Simulation summary

Crystal & Space group & Method & Volume by a learned potential, on a structure that it relaxed and DFT didn't [Å³ per atom] & Formation energy by a learned potential, on a structure that it relaxed and DFT didn't [eV per atom] & Energy above rivals by a learned potential, on a structure that it relaxed and DFT didn't [meV per atom] \\
\hline
MgNd$_3$As$_5$ & No. 193 & a learned potential, on a structure that the potential relaxed and DFT didn't & 21.74 & -1.138 & 159 \\
PtCs$_2$Ge & No. 63 & a learned potential, on a structure that the potential relaxed and DFT didn't & 48.74 & -0.239 & 11 \\
ZnAg$_4$TeO$_6$ & No. 151 & a learned potential, on a structure that the potential relaxed and DFT didn't & 13.85 & -0.759 & 27 \\
Be$_4$Li$_7$Si$_3$B & No. 215 & a learned potential, on a structure that the potential relaxed and DFT didn't & 11.34 & 0.007 & 214 \\